Calculated properties

Task: estimate the r2SCAN meta-GGA result for oxygen vacancy in amorphous In–Si–O (In:Si = 5:1) (remark: a learned potential made the glass; not checked against measurements).
Answer: site-to-site standard deviation of the minimum single-hop vacancy migration barrier, q = +2 0.42 eV

Task: estimate the DD-PBE0 result for a-InGaZnO (In:Ga:Zn = 4:1:1) with one O atom replaced by Cl (remark: a learned potential made the glass; not checked against measurements; a lower hop is often missed; one hop doesn't show how mobile it is; the sites that gave a value needn't be typical).
Answer: standard deviation over sites of the lowest single-hop barrier for Cl migration, charge +1 0.84 eV

Task: estimate the HISS result for O vacancy in amorphous In–Ga–Zn–O with a cation ratio In:Ga:Zn of 1:3:6 (remark: a learned potential made the glass; not checked against measurements).
Answer: site-to-site standard deviation of the minimum single-hop vacancy migration barrier, q = +2 0.32 eV

Q: What does r2SCAN meta-GGA give for an O vacancy holding two H in amorphous Ga-Zn oxide (Ga:Zn = 1:1) (remark: a learned potential made the glass; not checked against measurements)?
A: The site-to-site variation (1σ) in the lowest single-hop activation barrier for 2 metal–H → metal–H + hydroxyl with net charge 0 is 0.08 eV.

Task: estimate the DD-PBE0 result for oxygen vacancy in amorphous In–W–O (In:W = 14:1) (remark: a learned potential made the glass; not checked against measurements).
Answer: site-to-site standard deviation of the minimum single-hop vacancy migration barrier, q = +2 0.31 eV

Task: estimate the HSE06 hybrid DFT result for interstitial H in a non-crystalline In-Sn-Zn mixed oxide (In:Sn:Zn = 4:1:1 by moles of metal) (remark: a learned potential made the glass; not checked against measurements; in r2SCAN it would probably ionise first at some sites; a larger cell would probably lower r2SCAN's barrier at some sites).
Answer: lowest single-hop barrier, standard deviation over sites (q = -1, H moves among the metals) 0.30 eV

Q: What does DD-PBE0 give for interstitial F in a non-crystalline In-Ga-Zn mixed oxide (In:Ga:Zn = 4:2:3 by moles of metal) (remark: a learned potential made the glass; not checked against measurements; a lower hop is often missed; one hop doesn't show how mobile it is)?
A: The standard deviation over sites of the lowest single-hop barrier for F migration, charge -1 is 0.59 eV.

Q: What does DD-PBE0 give for interstitial O in amorphous InGaZnO<sub>4</sub> (cooling rate of 3 × 10¹² K/s) (remark: a learned potential made the glass; not checked against measurements; it may sooner change its charge at some sites; a lower hop is often missed)?
A: The standard deviation over sites of the lowest single-hop barrier (charge -2, the spare oxide ion moves on) is 0.36 eV.

Q: What does HSE06 (relaxed in HSE06) give for a-InGaZnO (In:Ga:Zn = 1:4:1) with one O atom replaced by F (remark: a learned potential made the glass; not checked against measurements; a lower hop is often missed; one hop doesn't show how mobile it is)?
A: The standard deviation over sites of the lowest single-hop barrier for F migration, charge +1 is 0.60 eV.

Task: estimate the DD-PBE0 result for amorphous indium gallium oxide (In:Ga = 1:1 in atomic ratio) with interstitial fluorine (remark: a learned potential made the glass; not checked against measurements; a lower hop is often missed; one hop doesn't show how mobile it is).
Answer: standard deviation over sites of the lowest single-hop barrier for F migration, charge -1 0.28 eV

Q: What does r2SCAN meta-GGA give for amorphous gallium zinc oxide (Ga:Zn = 2:1 in atomic ratio) with interstitial oxygen (remark: a learned potential made the glass; not checked against measurements; a lower hop is often missed)?
A: The standard deviation over sites of the lowest single-hop barrier (charge -2, the spare oxide ion moves on) is 0.37 eV.

Q: What does r2SCAN meta-GGA give for oxygen vacancy in amorphous In–Sn–O (In:Sn = 5:1) (remark: a learned potential made the glass; not checked against measurements)?
A: The site-to-site standard deviation of the minimum single-hop vacancy migration barrier, q = +2 is 0.37 eV.

Q: What does HSE06 (relaxed in HSE06) give for amorphous indium niobium oxide (In:Nb = 5:1 in atomic ratio) with interstitial hydrogen (remark: a learned potential made the glass; not checked against measurements; in r2SCAN it would probably ionise first at some sites)?
A: The lowest single-hop barrier, standard deviation over sites (q = -1, H moves among the metals) is 0.37 eV.

Task: estimate the HSE06 hybrid DFT result for O vacancy in amorphous In–Ga–Zn–O with a cation ratio In:Ga:Zn of 1:3:2 (remark: a learned potential made the glass; not checked against measurements).
Answer: site-to-site standard deviation of the minimum single-hop vacancy migration barrier, q = +2 0.31 eV

Task: estimate the HISS result for amorphous indium gallium oxide (In:Ga = 1:2 in atomic ratio) with interstitial fluorine (remark: a learned potential made the glass; not checked against measurements; a lower hop is often missed; one hop doesn't show how mobile it is).
Answer: standard deviation over sites of the lowest single-hop barrier for F migration, charge -1 0.42 eV

Q: What does HSE06 hybrid DFT give for amorphous indium gallium oxide (In:Ga = 2:1 in atomic ratio) with interstitial fluorine (remark: a learned potential made the glass; not checked against measurements; a lower hop is often missed; one hop doesn't show how mobile it is)?
A: The standard deviation over sites of the lowest single-hop barrier for F migration, charge -1 is 0.52 eV.